Computed values

Q: What does one-shot HSE06 on r2SCAN+rVV10 orbitals and geometries give for a freestanding (011)-oriented Hf0.5Zr0.5O2 thin film 8 cation layers thick, cut from the ferroelectric orthorhombic Pca2_1 phase (polar axis c, Hf and Zr in alternate planes, with 1 × (O²⁻ added on the positive face and O²⁻ taken off on the negative face) per 37 Å² cell) (remark: not checked against measurements; it may have no barrier to the lower form; only metastable; the k-mesh can miss a band edge)?
A: The electron affinity (from the bulk band edge, polarization's positive face) is 2.18 eV and the electron affinity (from the bulk band edge, polarization's negative face) is 0.72 eV.

Task: estimate the r2SCAN+rVV10 result for a free-standing (111) film of 5 cation layers cut from non-polar orthorhombic (Pbcn) HfO2 (indexed on a 4.9 × 5.7 × 5.2 Å cell, with 2 × (O replaced by 2 F) on each face per 48 Å² cell) (remark: not checked against measurements; the k-mesh can miss a band edge).
Answer: electron affinity (from the bulk band edge, mean of both faces) 3.81 eV

Task: estimate the one-shot HSE06 on r2SCAN+rVV10 orbitals and geometries result for an unsupported (010) nanosheet comprising 6 cationic layers of m-ZrO2 (P21/c) (with 2 × (O added as a peroxide) on each face per 27 Å² cell) (remark: not checked against measurements; the k-mesh can miss a band edge).
Answer: electron affinity (from the bulk band edge, mean of both faces) 3.63 eV

Q: What does one-shot HSE06 on r2SCAN+rVV10 orbitals and geometries give for an isolated slab of 6 cation layers cleaved from bulk rutile SnO2 (P42/mnm) along the (100) plane (2×1 cell, with 2 HCl taken up on each face per 30 Å² cell) (remark: not checked against measurements; sensitive to the arrangement of H; a one-shot gap may be too wide; the k-mesh can miss a band edge)?
A: The electron affinity (mean of both faces) is 5.95 eV and the calculated band gap (counting any surface states) is 2.06 eV.

Q: What does r2SCAN+rVV10 give for a free-standing (10-10) film of 6 cation layers cut from wurtzite (P63mc) ZnO (2×1 cell, with 3 HF taken up on each face per 34 Å² cell) (remark: not checked against measurements; sensitive to the arrangement of H; the k-mesh can miss a band edge)?
A: The electron affinity (from the bulk band edge, mean of both faces) is 5.22 eV.

Task: estimate the one-shot HSE06 on r2SCAN+rVV10 orbitals and geometries result for an unsupported MgO(100) film (NaCl structure, Fm-3m, 8 cation layers) (2×2 cell, with 1 × (3 O replaced by 2 N) on each face per 35 Å² cell) (remark: not checked against measurements; the k-mesh can miss a band edge).
Answer: electron affinity (from the bulk band edge, mean of both faces) 0.80 eV

Task: estimate the r2SCAN+rVV10 result for a freestanding (01-12)-oriented α-Ga2O3 (corundum structure, R-3c) film 8 cation layers thick (indexed on a 5.0 × 5.0 × 13.4 Å cell, with 1 H2O taken up on each face per 27 Å² cell) (remark: not checked against measurements; sensitive to the arrangement of H; the k-mesh can miss a band edge).
Answer: electron affinity (from the bulk band edge, mean of both faces) 3.57 eV

Task: estimate the one-shot HSE06 on r2SCAN+rVV10 orbitals and geometries result for a freestanding (01-12)-oriented α-Al2O3 (corundum structure, R-3c) film 8 cation layers thick (indexed on a 4.8 × 4.8 × 13.0 Å cell, bare) (remark: not checked against measurements; the k-mesh can miss a band edge).
Answer: electron affinity (from the bulk band edge, mean of both faces) -0.04 eV

Q: What does r2SCAN+rVV10 give for the 6-cation-layer free-standing (10-10) slab of hexagonal wurtzite AlN (P63mc) (2×1 cell, with 2 NH3 taken up on each face per 31 Å² cell) (remark: not checked against measurements; sensitive to the arrangement of H; the k-mesh can miss a band edge)?
A: The electron affinity (from the bulk band edge, mean of both faces) is 1.04 eV.

Q: What does one-shot HSE06 on r2SCAN+rVV10 orbitals and geometries give for a free-standing (110) film of 8 cation layers cut from cubic (fluorite, Fm-3m) CeO2 (with 2 HF taken up on each face per 42 Å² cell) (remark: not checked against measurements; sensitive to the arrangement of H; one-shot gaps come out too wide in this compound; the k-mesh can miss a band edge)?
A: The electron affinity (from the bulk band edge, face with the higher vacuum level) is 4.79 eV and the electron affinity (from the bulk band edge, face with the lower vacuum level) is 2.89 eV.

Q: What does r2SCAN+rVV10 give for a free-standing brookite TiO2 nanosheet with (111) faces and 4 cation layers (indexed on a 9.2 × 5.4 × 5.1 Å cell, bare) (remark: not checked against measurements; the k-mesh can miss a band edge)?
A: The electron affinity (from the bulk band edge, mean of both faces) is 4.84 eV.

Q: What does r2SCAN+rVV10 give for the 5-cation-layer free-standing (10-10) slab of hexagonal wurtzite GaN (P63mc) (bare) (remark: not checked against measurements; the k-mesh can miss a band edge)?
A: The electron affinity (from the bulk band edge, mean of both faces) is 3.78 eV.